DFT results

With ωB97M-V/C-PCM//B3LYP-D4, we obtain for the breaking of the Si-N bond by HF2⁻(aq) in SiN_x modeled as the cluster Si(NHSiH3)F2-NHSiH3 (3 further explicit waters, etchant at 1 mol/L, an alternative to the lowest path found, associative path) (remark: this method missed its lab check; ωB97M-V's Si-N barriers are far below those from measured etch rates) a Gibbs energy barrier at 25 °C (largest rise from the reactants or any minimum reached first) of 35.7 kJ/mol.
With PBEsol on HSE06 geometries, we obtain for Hf-site Al in HZO in Pc (polar orthorhombic phase, Hf and Zr in alternate (001) planes, charge +1, spin 1, about C1 symmetry, nucleus: Al with 5 O at 1.84 to 1.94 Å, part of the defect, 1.94 Å from the atom with the most spin) (remark: a lower, rearranged state exists; the isotropic part lacks core polarization) an isotropic ²⁷Al hyperfine coupling a of -13.2 MHz and an axial ²⁷Al hyperfine coupling b (A∥ = a + 2b) of -0.24 MHz.
With DFT (r2SCAN), we obtain for interstitial F in amorphous In-Ga-Zn oxide (In:Ga:Zn = 3:1:2) (Fermi level at the conduction band minimum, against ½F2) (remark: a learned potential made the glass; not checked against measurements) a standard deviation over sites of the formation energy (charge -1) of 0.27 eV.
Calculations on Cu(CF3C(O)CC(CF3)O)* → Cu* + CF3C(O)CC(CF3)O* on θ-CuAl2(001) (Al termination) with harmonic transition-state theory on rev-vdW-DF2 (remark: this method missed its lab check on barriers; the surface itself rearranges) yield a log10 of the backward rate constant in s⁻¹ (300 °C, per site at unit coverages) of 6.0.
Calculations on one CO molecule in H-containing amorphous SiOCN (11 at.% H, simulated as Si40O40N18C10H14) with PBE0-D3(BJ) on r2SCAN+rVV10 geometries (remark: not checked against measurements; the glass is a bond-switching model; for the intact gas, which may also react with the glass; in some cells the barrier is only a lower bound for its path) yield a barrier to permeation (highest point of the easiest path through the glass, relative to the free gas, median over 5 cells) of 0.68 eV and a barrier to diffusion (highest point of the easiest path through the glass, relative to the lowest site, median over 5 cells) of 1.05 eV.
With DFT (r2SCAN), we obtain for polar orthorhombic (Pca2_1) ZrO2, Al on 6.25% of cation sites, Ge on 3.12% of cation sites, compensating O vacancies on 1.56% of O sites (stress-free, one quasi-random Zr29Al2GeO63 cell, uniform polarization reversal with oxygen crossing the cation planes, through Pbcm) (remark: not checked against measurements; the polar phase is strongly distorted) a switching barrier of 164.8 meV per formula unit, an energy of the reversed state relative to the start, with the dopants left in place of 15.3 meV per formula unit and a spontaneous polarization (half the charge switched along c) of 82.9 μC/cm².
Calculations on the gas-phase ion-pair formation e⁻ + GeEt2 → GeEt⁺ + C2H5⁻ + e⁻ with PBE0-D3(BJ)//ωB97X-D3(BJ) (remark: not checked against measurements) yield a thermochemical threshold energy at 0 K of 9.67 eV.
Calculations on Hf on Zn's site with added H near the interface of amorphous HfO2 on amorphous InGaZn4O7 (2.1 Å into the amorphous InGaZn4O7 from interface 1) with hybrid DFT (HSE06) (remark: one site in one model) yield a net spin moment (charge state +3) of 0.00 μB.
Calculations on the band of the torsion of OH bonded to Hf (mixed with the Hf-O stretch of OH bonded to Hf; one mode per cell) at the reacting site before the step OH* + CF3COOH → O2CCF3* + H2O on hydroxylated (-111) surface of monoclinic HfO2 with 2.3 terminal OH/nm² and 2.3 bridging OH/nm² (1.3 nm² cell) with DFT-PBEsol (remark: not checked against measurements) yield an infrared intensity (per cell, field normal to the surface) of 39 km/mol.
Calculations on the gas-phase reaction SeO2Br⁻ → SeOBr + O⁻ with ωB97M-V//ωB97X-D3(BJ) (remark: not checked against measurements) yield a dissociation energy at 0 K of 5.38 eV.
With RPBE//rev-vdW-DF2, we obtain for the reaction 13 NiSi2(s) + Ni(acac)2(g) → 14 NiSi(s) + 2 SiO2(s) + 10 SiC(s) + 7 H2(g) (acac: acetylacetonate) (remark: this method missed its lab check, putting depositions too far uphill) an electronic reaction energy of -10.45 eV, a reaction free energy with each gas at 1 bar (200 °C) of -14.05 eV, a reaction free energy with each gas at 1 bar (300 °C) of -14.48 eV and a reaction free energy with each gas at 1 bar (400 °C) of -14.92 eV.
Calculations on CH2CCHCCH adsorbed on the Mo(110) surface with rev-vdW-DF2 (remark: this method missed its lab check on binding energies) yield a harmonic free energy of adsorption at 10 Pa (200 °C) of -4.51 eV, a harmonic free energy of adsorption at 10 Pa (300 °C) of -4.18 eV and a harmonic free energy of adsorption at 10 Pa (400 °C) of -3.86 eV.